Crystal & Space group & Functional & Calculated bandgap energy [eV] \\
\hline
Ga3PSe3 & Pc & DD-RSH-CAM with spin-orbit coupling & 2.07 \\